DFT results

crystal & space group & functional & average distance between K and its 7 nearest neighbours [Å] & average distance between Na and its 7 nearest neighbours [Å] \\
\hline
KNaZr2O6 & Cm & DFT (r2SCAN) & 2.788 & 2.590 \\